Compound & Space group & Case & Theory & Remark & Result \\
\hline
bare W(110) surface & - & C atom (in C3NiO3; bonded to O and Ni) of the adsorbed product of the step Ni(CO)4 → Ni(CO)3* + CO*, coverage 0.88 per nm² & r2SCAN on r2SCAN+rVV10 geometries & the product may have lower forms & ground-state Bader charge of C 1.01 e; Q$_{Bader}$ of C (final state, incl. core-hole charge) 0.38 e; number of electrons gained by the adsorbate on core-hole formation from Bader analysis, which overestimates the charge transfer 0.96 \\
[MoO(H$_3$SiO$_4$)(OH)$_2$(H$_2$O)$_2$] in aqueous solution & - & distorted octahedral, doublet, ligand bound by 1 O, protonated at O ×3; ligand, in any protonation state: silicate & ωB97M-V/SMD//B3LYP-D4 with no outer waters & - & HOMO energy -8.723 eV; lowest unoccupied molecular orbital (LUMO) energy (state may be diffuse) 0.153 eV; solvation energy from a continuum solvent model -185.3 kJ/mol; molecular electric dipole moment 13.60 D \\
O vacancy near the interface of Hf$_{0.5}$Zr$_{0.5}$O$_2$/SiO$_2$ on the (001) surface of Si & - & 4.6 Å into the amorphous Hf0.5Zr0.5O2 from interface 2, the first interface of SiO2 with Hf0.5Zr0.5O2, at a site bonded to 2 Hf + 1 Zr, Fermi level at the VBM of Si, against O2 molecules & DFT-r2SCAN & one site in one model; not converged with the cell's size; not checked against measurements & ΔH$_f$ (q = +1) 5.28 eV \\
amorphous In-Ga-Zn oxide (In:Ga:Zn = 2:1:3) & - & In atom (bonded to 6 O; 3.57 Å from the defect) at interstitial H (charge +1; as a hydroxyl; nearest metals In at 2.5 Å, In at 2.6 Å, Ga at 2.6 Å, Zn at 2.7 Å and In at 2.7 Å) & LAK on r2SCAN geometries & such values missed their lab check, which had only other elements; a learned potential made the glass & quadrupole coupling constant C_Q of ¹¹⁵In 228 MHz \\
gaseous MgCp(CF3) & - & name: (cyclopentadienyl)(trifluoromethyl)magnesium & binary-encounter-Bethe (BEB) theory on Hartree-Fock orbitals with an ωB97M-V threshold & not checked against measurements & total cross section for ionization by electron impact at 10 eV 0.195 Å²; total cross section for ionization by electron impact at 12 eV 0.914 Å²; total cross section for ionization by electron impact at 15 eV 2.03 Å²; total cross section for ionization by electron impact at 20 eV 4.75 Å²; total cross section for ionization by electron impact at 30 eV 9.87 Å²; total cross section for ionization by electron impact at 50 eV 14.7 Å² \\
a Ge dangling bond (backed by three Ge) near the interface of GeO2 on Ge(001) & - & 0.9 Å into the Ge from interface 1, total charge 0, reaction: Ge-H + NH3 → Ge-NH2 + H2 & DFT-r2SCAN & one path at one site in one model; an end point may not be fully relaxed; not checked against measurements & E$_{IS}$ − [E(neutral passivated site) + E(NH$_3$, gas)] 0.40 eV; relative energy of the final state (zero = neutral passivated site alone + NH$_3$ gas) 0.63 eV \\
monoclinic Hf$_{0.5}$Zr$_{0.5}$O$_2$ of space group P21/c doped with Y at a 6.25% cation-site fraction and Cl at a 3.12% anion-site fraction & - & stress-free, one quasi-random Hf15Zr15Y2O62Cl2 cell & r2SCAN+rVV10 & - & one third of the trace of the static dielectric tensor at fixed strain 18.9; minimum principal static dielectric constant (clamped, constant strain) 16.0; middle principal static relative permittivity at fixed strain 19.9; ε$_{max}$^S (static, largest principal value) 20.8 \\
BN & F-43m & Mg on B's site next to Si on B's site, charge 0, C1 but nearly Cs symmetry, atom: the defect's Si, with 4 N as neighbours & HSE06 at r2SCAN's lattice & - & largest wavenumber from the one-atom partial Hessian (rest of the lattice frozen) 732 cm^-1 \\
Si dangling bond (backed by three O) with added SH near the interface of SiO2 on Si0.75Ge0.25(001) strained to Si & - & 3.6 Å into the amorphous SiO2 from interface 2 & HISS & one site in one model; shallow levels aren't counted; a lower structure may be missing; its depth differs with its charge & defect charge q stable over the whole Si$_{0.75}$Ge$_{0.25}$ bandgap 0.00 e \\
a shorted capacitor of wurtzite Al0.67Sc0.33N (0001) between W(110) electrodes & - & 8 cation planes thick, ordered alloy with zigzag chains of the rarer cation, bcc W strained to fit the film, abrupt single-domain model, with 1 N added for each outermost cation at its top interface, polarized toward the top interface & LDA on r2SCAN+rVV10 geometries & the same calculation in HSE06 missed its lab check & n-type Schottky barrier with polarisation pointing away from the interface 0.76 eV; electron barrier height for polarization directed toward the interface 1.60 eV; hole SBH at the interface on the tail side of the polarization vector 2.10 eV; hole barrier height for polarization directed toward the interface 1.25 eV \\
gas-phase abstraction from Ta(CH$_3$)$_3$Cl$_2$ by SiCl$_3$ to form Ta(CH$_3$)$_3$Cl and SiCl$_4$ & - & - & PBE0-D3(BJ)//ωB97X-D3(BJ) & the same calculation in ωB97M-V missed its lab check on transition metals' reaction enthalpies; strong spin-orbit coupling is left out & enthalpy of reaction at 298 K -26.3 kJ/mol \\
(0001) surface of β-Si$_3$N$_4$ bearing 6.0 Si-H and 6.0 NH per nm² & - & one impact of a neutral 25 eV Ar atom, incident along the normal, on a line that passes 0.10 Å from H 0.6 Å above the top and 0.53 Å from N 0.2 Å below the top, slab at 0 K & PBEsol molecular dynamics & not checked against measurements; one trajectory, not a mean & Ar projectile depth at deepest penetration (from the topmost host atom, positive downward) 0.12 angstrom; greatest recoil energy of any of the slab's atoms 5.50 eV \\